Calculated properties

| crystal | symmetry | case | theory | remark | result |
|---|---|---|---|---|---|
| amorphous In-Ga-Zn oxide (In:Ga:Zn = 1:1:2) | - | O atom (neighbours Ga at 1.81 Å (which has 4 O), Zn at 1.95 Å (4 O), In at 2.06 Å (4 O); 2.77 Å from the defect) at an O vacancy with one H 3.1 Å away (charge 0; as H on metal; the missing O was bonded to 2 Ga and 1 Zn; the metals nearest to the vacant site are In at 1.9 Å, Zn at 2.2 Å, Ga at 2.7 Å, In at 3.0 Å and Ga at 3.1 Å) | LAK on r2SCAN geometries | not checked against measurements; a learned potential made the glass; it may ionize in a larger cell; this form is never the stable one in HSE06 | isotropic ¹⁷O hyperfine coupling -70.6 MHz; principal ¹⁷O hyperfine value (smallest in size) -57.1 MHz; principal ¹⁷O hyperfine value (middle in size) -57.2 MHz; principal ¹⁷O hyperfine value (largest in size) -97.3 MHz |
| V at the Rh(111)/α-Al2O3(0001) coincidence interface with Al-terminated α-Al2O3 | - | areal solute density 1/0.75 nm⁻², commensurate 3:1 surface cells, θ = 30°, ε(Al2O3) = -2.2%, -2.2% | PBEsol | not checked against measurements; an idealized interface, with no sites tried inside the Al2O3; the cell's two interfaces act on each other across the thin layer | segregation energy from a substitutional site in bulk Rh (negative if bound) (most stable site) -0.38 eV |
| N-on-O substitutional defect near the amorphous HfO2/amorphous In3GaZn2O8 heterointerface | - | mixed Hf/In/Zn coordination (2/1/1), 0.5 Å inside a-HfO2 from interface 1 | HSE06 | one site in one model; a metastable level; includes a wider rearrangement of the stack; not converged with the cell's size; this method missed its lab check | transition level below conduction band of amorphous In3GaZn2O8 (+3/+2) 1.43 eV; transition level above valence band of amorphous HfO2 (+3/+2) 1.26 eV; transition level below conduction band of amorphous HfO2 (+3/+2) 4.30 eV; transition level above valence band of amorphous In3GaZn2O8 (+2/+1) 1.33 eV; transition level below conduction band of amorphous In3GaZn2O8 (+2/+1) 0.93 eV; transition level above valence band of amorphous HfO2 (+2/+1) 1.75 eV |
| surface-hydroxylated m-HfO2(001) (7.6 OH_br/nm²) | - | N atom (bonded to 3 H, and to Hf of the surface; donating an H bond to O) of intact adsorbed NH3, θ = 0.95 nm⁻² | HSE06 ΔSCF on r2SCAN+rVV10 geometries | its lab check passed, but had no case like this | core-level N 1s binding energy (from the vacuum level of the adsorbate-free surface, calibrated to one measured line) 405.31 eV |
| diamond (C) | - | substitutional Ni, charge +1, spin 1/2, about C2v symmetry, nucleus: C with 4 C at 1.51 to 1.55 Å, 2.62 Å from the atom with the most spin, mean of 4 alike | HSE06 | - | principal ¹³C hyperfine value (smallest in size) 3.98 MHz; principal ¹³C hyperfine value (middle in size) 4.55 MHz; principal ¹³C hyperfine value (largest in size) 8.15 MHz; core-polarization part of the isotropic ¹³C hyperfine coupling -1.13 MHz |
| aqueous oxidation of the Si-C bond in Si(OH)F2-CH2SiH3, a cluster model of SiC or SiCO, by H2O2 with F⁻ | - | extra explicit H2O: 3, etchant: 1 M and preassociated, oxidation: multistep | r2SCAN-D4/SMD//B3LYP-D4 | this method missed its lab check | Gibbs energy of the product complex relative to the separated reactants (25 °C) -321.2 kJ/mol |
| rutile TiO2 | P4_2/mnm | Os dopant on a Ti site, total magnetic moment 0 μB for q = +4 and 1 μB for q = +3 | r2SCAN | an unsure charge correction; depends on the cell's size; such values missed their lab check | relaxation energy (charge +4, from the geometry of charge +3) 0.65 eV; Huang Rhys factor (charge +4, from the geometry of charge +3) 10; effective phonon energy (charge +4, along the +4/+3 configuration coordinate) 52 meV; relaxation energy (charge +3, from the geometry of charge +4) 0.70 eV; Huang Rhys factor (charge +3, from the geometry of charge +4) 11; effective phonon energy (charge +3, along the +4/+3 configuration coordinate) 52 meV |
| zinc-blende InP | F-43m | Pt dopant on an In site, charge +1, spin 1, about Cs symmetry, nucleus: In with 4 P at 2.55 to 2.61 Å, 4.17 Å from the atom with the most spin | PBEsol on HSE06 geometries | the ground state is unsure | net spin on the atom (in its Voronoi cell) 0.026 electrons |
| mono-H-terminated Ge(110), one H per top-layer Ge | - | etch step Br2(g) → Br (held as an anion, near the surface but with no covalent bond to it) + Br (on the site's own Ge and its neighbour Ge), with the surface's Ge-Ge parted (the first reaction of Br2 near the Ge-Ge back bond of (*Ge)(*GeH)2GeBr), 1.36 nm^2 surface supercell | rev-vdW-DF2//r2SCAN+rVV10 | r2SCAN+rVV10 missed its lab check on barriers; a lower path may exist; another bond may react more easily | activation barrier (from the adsorbed state) 0.67 eV; transition-state energy (relative to the separated reactants) 0.26 eV; reverse barrier 0.07 eV; overall barrier (largest rise from any state to a later one) 0.67 eV |
| isolated Cr adatom on H-covered Ru(0001) (1 ML H, fcc sites) | - | - | RPBE | the same calculation in r2SCAN+rVV10 missed its lab check on metal adatoms | adsorption energy from the free atom (negative if bound) -1.888 eV |
| gaseous RhMeCl2 | - | name: dichloro(methyl)rhodium | G0W0@ωB97X-D3(BJ)//ωB97X-D3(BJ) | not checked against measurements; a ground state's spin is unsure | binding energy of occupied level 7 (counted from the highest, with levels of like energy grouped) 11.5 eV; binding energy of occupied level 8 (counted from the highest, with levels of like energy grouped) 11.9 eV; binding energy of occupied level 9 (counted from the highest, with levels of like energy grouped) 12.0 eV; binding energy of occupied level 10 (counted from the highest, with levels of like energy grouped) 12.0 eV; binding energy of occupied level 11 (counted from the highest, with levels of like energy grouped) 12.3 eV; binding energy of occupied level 12 (counted from the highest, with levels of like energy grouped) 12.4 eV |
| amorphous multicomponent oxide with In, Ga and Zn cations in a mole ratio of 1:3:6 | - | O atom (bonded to 4 Zn; 3.50 Å from the defect) at an O vacancy (charge +2; the missing O was bonded to 1 Ga and 2 Zn; nearest metals Zn at 1.8 Å, Ga at 2.4 Å, Zn at 2.5 Å, Zn at 2.7 Å and Ga at 2.8 Å) | LAK on r2SCAN geometries | such values missed their lab check; a learned potential made the glass; includes a lasting rearrangement of the glass | quadrupole coupling C_Q of ¹⁷O -2.59 MHz |
| pristine (110) surface of rutile SnO2 | - | ordered monolayer of the carboxylic acid C7H5F9O2 (R-COOH → RCOO* + H*, R = 1H,1H,2H,2H-perfluorohexyl, H* on a surface anion), molecules packed at 2.33 per nm², 1 to a cell | rev-vdW-DF2 | not checked against measurements; sensitive to the slab's thickness | reaction energy per molecule (from the uncoated surface and the gas, negative if favourable) -2.98 eV; reaction energy per area (from the uncoated surface and the gas, negative if favourable) -6.9 eV/nm² |
| GaAlSb2 | P-4m2 | Ru on Al's site, an ordered alloy | r2SCAN+rVV10 | this charge state isn't settled | distance from the Ru atom to its nearest neighbour, Sb (charge -1) 2.55 Å; displacement of the Ru atom from the lattice site (charge -1) 0.02 Å |
| one Hf atom filling a single Si vacancy in the uppermost plane of the Co/Si-terminated CoSi2 (110) facet | - | - | rev-vdW-DF2 | - | height of Hf above the clean surface's top atoms 0.29 Å; displacement of Hf from the lattice site 0.35 Å; distance from Hf to the nearest Co 2.48 Å; distance from Hf to the nearest Si 2.75 Å; Bader charge of Hf 1.34 e; largest displacement of a host atom 0.32 Å |
| 4H-SiC | P6_3mc | Al dopant on a Si site adjacent to an O dopant on a C site, 4H polytype, charge -1, on the Si site with 4 C at 1.88 to 1.89 Å and the C site with 4 Si at 1.88 to 1.90 Å, atom: Si with 1 O at 1.75 Å and 3 C at 1.86 to 1.89 Å, 1.8 Å from the defect | HSE06 ΔSCF on r2SCAN geometries | such values missed their lab check; the frozen core may make Si's shifts 10 to 20% too large | core-level Si 2p binding-energy shift (relative to the same site in the perfect crystal) 0.45 eV; core-level Si 2p binding-energy shift (relative to the mean over Si's sites in the perfect crystal) 0.43 eV |